First-principles data

GGA-PBEsol predicts that an iron dopant on a manganese site (FeMn) in tetragonal MnGaGe (P4/nmm, #129) (1/8 substitution) has a D(E) averaged from about 0.4 eV below to about 0.4 eV above E_F of 0.561 states/eV per atom, a spin polarization near E_F of -40.58 %, a cell spin magnetic moment of 11.48 μ_B and a largest local spin magnetic moment μ_spin of 1.907 μ_B.
N12 gives a selenium dopant on a chlorine site (SeCl) (next to 1 Co) in tetragonal Cs3CoCl5 (I4/mcm, #140) (1/20 substitution) a cell spin magnetic moment of 13 μ_B and a largest local spin magnetic moment μ_spin of 2.415 μ_B.
r²SCAN+SOC predicts that a gold dopant on a zinc site (AuZn) in trigonal Mg3Cu2Zn2P4 (P-3m1, #164) (1/8 substitution) (remark: doubtful: it includes the strain energy of another functional's geometry) has an energy of substitution of 0.54 eV.
rev-vdW-DF2 gives the (010) facet of orthorhombic TiWB2 (Pmc21, #26) (4.5-Å-thick slab) a work function of 4.62 eV.